Calculations on In2GaBAs4 in I-4 (+2% biaxial strain in the (100) plane) with HSE06@PBE yield a calculated bandgap energy of 0.83 eV. As measured, Y (α, P63/mmc) at ambient pressure has a band gap of 0 eV (a metal, no gap). Calculations on Y in Im-3m (at 6 GPa) with PBE yield a calculated bandgap energy of 0.00 eV.